formula & symmetry & functional & result \\
\hline
Na2MnTi2Te6 & C2/m & r2SCAN+rVV10 & states at Fermi level with spin-orbit coupling 0.27 per eV per atom \\
Y2ScPt9 & P4/mmm & r²SCAN & states at Fermi level with spin-orbit coupling 0.76 per eV per atom; cohesive energy with spin-orbit coupling 5.91 eV/atom \\
CaMg3Pt & P21/m & r²SCAN & states at Fermi level with spin-orbit coupling 0.45 per eV per atom; cohesive energy with spin-orbit coupling 2.94 eV/atom \\
Tl2ZnNp3O12 & C2/m & r²SCAN & states at Fermi level with spin-orbit coupling 0.51 per eV per atom \\
La2Ir5Ga2 & R-3m & r²SCAN & states at Fermi level with spin-orbit coupling 0.55 per eV per atom \\
HfGa4Al & P21/m & r²SCAN & states at Fermi level with spin-orbit coupling 0.30 per eV per atom \\
TiRhIr6 & Fm-3m & r²SCAN & states at Fermi level with spin-orbit coupling 0.63 per eV per atom; cohesive energy with spin-orbit coupling 6.43 eV/atom \\
CoSc2IrO8 & Cmmm & r2SCAN+U & states at Fermi level with spin-orbit coupling 0.32 per eV per atom \\
ordered Rb0.5Na0.5HgSb & P-3m1 & r2SCAN+rVV10 & states at Fermi level with spin-orbit coupling 0.05 per eV per atom \\
Cs2ScTe3 & Cmcm & r2SCAN+rVV10 & states at Fermi level with spin-orbit coupling 0.09 per eV per atom \\
Ca2Au3 & Cmcm & r²SCAN & states at Fermi level with spin-orbit coupling 0.40 per eV per atom \\
Pd3Te2Se2 & C2/m & r²SCAN & states at Fermi level with spin-orbit coupling 0.46 per eV per atom \\
YPtSn2 & P4/nmm & r²SCAN & states at Fermi level with spin-orbit coupling 0.28 per eV per atom \\
Na3Ce2HfS6 & C2/m & r²SCAN & states at Fermi level with spin-orbit coupling 0.45 per eV per atom \\
Sr3ScHf2O9 & P-3m1 & r²SCAN & states at Fermi level with spin-orbit coupling 0.34 per eV per atom \\
Sb2AsTe & R-3m & r2SCAN+rVV10 & states at Fermi level with spin-orbit coupling 0.60 per eV per atom \\
Ca2Pt3GaGe4 & P-4m2 & r²SCAN & states at Fermi level with spin-orbit coupling 0.38 per eV per atom \\
Ba2Pd2Au & C2/m & r²SCAN & states at Fermi level with spin-orbit coupling 0.30 per eV per atom \\
TaRu3Ge2 & P4/mmm & r²SCAN & states at Fermi level with spin-orbit coupling 0.49 per eV per atom \\
Pd2AuBi2 & P4/mbm & r²SCAN & states at Fermi level with spin-orbit coupling 0.43 per eV per atom \\
PbYbCuSe3 & Pnma & r²SCAN & states at Fermi level with spin-orbit coupling 0.80 per eV per atom \\
hafnium disilicide & Fddd & r²SCAN & states at Fermi level with spin-orbit coupling 0.29 per eV per atom; cohesive energy with spin-orbit coupling 5.59 eV/atom \\
TaPd6Zn & P4/mmm & r²SCAN & states at Fermi level with spin-orbit coupling 0.35 per eV per atom \\
YPtGe & Pnma & r²SCAN & states at Fermi level with spin-orbit coupling 0.39 per eV per atom \\
Ti2MnAu & P4/mmm & r²SCAN & states at Fermi level with spin-orbit coupling 0.58 per eV per atom \\
HfCoAl2 & Cmcm & r²SCAN & states at Fermi level with spin-orbit coupling 0.45 per eV per atom; cohesive energy with spin-orbit coupling 4.97 eV/atom \\
Ni2PtAl & P4/mmm & r²SCAN & states at Fermi level with spin-orbit coupling 0.47 per eV per atom; cohesive energy with spin-orbit coupling 5.05 eV/atom \\
Pd6PtAu5 & Immm & r²SCAN & states at Fermi level with spin-orbit coupling 0.94 per eV per atom \\
TaRuIrPt & Pmmm & r²SCAN & states at Fermi level with spin-orbit coupling 0.36 per eV per atom; cohesive energy with spin-orbit coupling 6.94 eV/atom \\
ScIr6Si4 & P-6m2 & r²SCAN & states at Fermi level with spin-orbit coupling 0.28 per eV per atom; cohesive energy with spin-orbit coupling 6.37 eV/atom \\
HfRuAl3 & Pm-3m & r²SCAN & states at Fermi level with spin-orbit coupling 0.38 per eV per atom; cohesive energy with spin-orbit coupling 5.15 eV/atom \\
TaIrPd2 & Amm2 & r²SCAN & states at Fermi level with spin-orbit coupling 0.33 per eV per atom \\